DFT results

Formula  Theory  Remark  Standard deviation over samples of the long-range migration barrier from the deepest site (charge +2) [eV]
an O vacancy in amorphous InGaZnO4 of low density (4.75 g/cm³)  HSE06 (relaxed in HSE06)  a learned potential made the glass; not checked against measurements  0.16